According to HSE12s, Cl substituting for N (site 2 of 2) in Al8C3N4 (R-3m) (1 in 12) has a density of states within about 0.4 eV of the Fermi level of 0.081 states/eV per atom.
At the LDA+U level, Na2NiPbO4 (P2/m, no. 10) shows a largest spin moment on one atom of 1.678 μB.
According to HISS, the (010) YSeO3F surface (P21/m, no. 11) (10.5-Å-thick slab) has an electron affinity of 1.97 eV.
At the HSE06 hybrid DFT level, Zn substituting for In in InAuZrTe3 (P-1) (1 in 6) (remark: doubtful: it includes the strain energy of another functional's geometry) shows a substitution energy of 0.93 eV.
According to HSE06 hybrid DFT, ordered Cd0.2Hg0.8S (Cm, no. 8) has a shortest distance between two atoms of 2.549 Å.
According to r2SCAN meta-GGA, the point defect V_Zn^0 (site 1 of 3) in ordered Cd0.4Zn0.6S0.2Se0.8 (R3m, no. 160) (pure-element reservoirs, 30-atom supercell) has a formation energy of 3.75 eV.
At the r2SCAN meta-GGA level, the (001) CrRh2Te4 surface (C2/m, no. 12) (17.8-Å-thick slab) shows a magnetic moment of 0.51 μB per atom.
According to HSE06 hybrid DFT, the point defect Hf_Ti in A15 Ti3Au (1 in every 24 substituted) has a substitution energy of 0.26 eV.
At the N12-SX level, the (11-20) surface of Mg4ZnSe5 (R3m) (8.3 Å film) (remark: doubtful: it includes the strain energy of another functional's geometry) shows a surface energy of 0.44 J/m².
According to v2-sregTM, the point defect Pb_Mo (next to 3 Mo, 1 Ti and 12 V) in TiV8Mo3 (P3m1, no. 156) (1 in every 9 substituted) has a density of states within about 0.4 eV of the Fermi level of 0.897 states/eV per atom.
According to HSE06 hybrid DFT, the (10-10) La2Pd3Zn6 surface (P-62m, no. 189) (19.8-Å-thick slab) has a computed band gap of 0.00 eV.
At the r2SCAN meta-GGA level, the (10-10) surface of Ca3RhGa3Ge2 (P-62m) (11.9 Å film) shows a work function of 2.92 eV.